First-principles data

At the r2SCAN meta-GGA level, CoTi3O7 in P-1 shows a net magnetization of 0.0 Bohr magnetons per atom.

At the r2SCAN meta-GGA level, Zr2Nb2C3 in C2/m shows an E_form of -0.8 eV atom⁻¹.

At the r2SCAN meta-GGA level, LaScW2N6(22-1) surface in C2/c shows an ionization potential (IP) of 5.6 eV.

At the r2SCAN meta-GGA level, Pr3Sm2Ge3 in I4cm (remark: 4f moments left out; the magnetic order is undecided) shows a maximum local magnetic moment of 0.23 μB, a saturation magnetisation μ_0M_s of 0.13 T, a Fermi-level spin polarization magnitude of 30 % and an energy change from FM to the most stable non-FM ordering of 2 meV per magnetic atom.

According to r2SCAN meta-GGA, Ti3VO6(10-17) surface in R-3 has a surface energy γ of 1.4 J/m^2.

According to HSE06 hybrid DFT, calcite-type GaBO3 has a net magnetization of 0.0 Bohr magnetons per atom.

According to r2SCAN+D4, H2Si2O3 in Ccc2 has a net magnetization of 0.0 Bohr magnetons per atom.

According to r2SCAN meta-GGA, the (011) surface of Mn2C in Pnnm has an electron work function of 3.6 eV.

At the HSE06 hybrid DFT level, VSb3O6(SO4)4 in P1 shows a calculated Eg of 3.0 eV.

At the r2SCAN meta-GGA level, YAl3C3(20-21) surface in P63/mmc (remark: may be polar) shows a surface energy γ of 1.9 J/m^2.

At the r2SCAN0 level, MgCrO4 in R-3c shows an E_form of -2.0 eV atom⁻¹. Experiment gives MgCrO4 (phase not stated) a formation enthalpy of -321.1 kcal/mol (298 K).

According to r2SCAN meta-GGA, V3AlC2 in P63/mmc has a net magnetization of 0.0 Bohr magnetons per atom.

According to r2SCAN meta-GGA, Ta17Zn5 in P2/m has a density of 14.88 g/cm³, an E_compound − E_competing phases of 89 meV/atom, a cohesion energy of 6.47 eV atom⁻¹ and a N(EF) of 0.91 per eV per atom.

According to r2SCAN meta-GGA, MgCo10Zn4Si5 in P4/mmm has a shear elastic modulus of 105 GPa and a Young's modulus of 264 GPa.

According to r2SCAN meta-GGA, Sc2TeS2(010) surface in Fdd2 has a surface energy γ of 0.4 J/m^2.

At the r2SCAN meta-GGA level, spinel GeSi2N4 shows an E_form of -0.8 eV atom⁻¹.